Computed values

Calculations on hexagonal InFeO3 with HSE12s (remark: not the ground state) yield a total magnetic moment per atom of 1.00 Bohr magnetons per atom.

With PBEsol, we obtain for Ag2GaAlS4 (I-4, tetragonal) a second-order elastic constant C13 of 63.84 GPa, a second-order elastic constant C33 of 86.93 GPa, a second-order elastic constant C44 of 26.28 GPa, a Poisson's ratio from the Hill-averaged bulk and shear moduli of 0.367, a longitudinal sound speed in the polycrystalline material of 4.823 km s⁻¹ and a shear sound speed (polycrystalline) of 2.212 km s⁻¹.